Calculated properties

With DFT-r2SCAN, we obtain for LaMgMnGe2 (space group I-4m2) a Mg quadrupolar coupling magnitude of 0.569 MHz, a highest Mg NQR frequency of 0.171 MHz, a Vzz(Mn) of -1.20 ×10²¹ V/m², an asymmetry parameter η of the Mn EFG tensor of 0.00, a Mn quadrupolar coupling magnitude of 9.55 MHz and a highest Mn NQR frequency of 2.86 MHz.

Calculations on SrNbV2O8 (space group P-3m1) with r²SCAN+U yield a Nb quadrupolar coupling magnitude of 16.2 MHz, a highest Nb NQR frequency of 2.69 MHz, a Vzz(V) of -0.29 ×10²¹ V/m², an asymmetry parameter η of the V EFG tensor of 0.00, a V quadrupolar coupling magnitude of 0.371 MHz and a highest V NQR frequency of 0.079 MHz.

With DFT-r2SCAN, we obtain for Ag6InSb (space group P-6m2) a Sb quadrupolar coupling magnitude of 78.8 MHz and a highest Sb NQR frequency of 23.6 MHz.

Calculations on Ba2Sr(BO3)2 (space group R-3m) with DFT-r2SCAN yield a Sr quadrupolar coupling magnitude of 65.2 MHz, a highest Sr NQR frequency of 10.9 MHz, a Vzz(B) of 2.71 ×10²¹ V/m², an asymmetry parameter η of the B EFG tensor of 0.00, a B quadrupolar coupling magnitude of 2.66 MHz and a highest B NQR frequency of 1.33 MHz.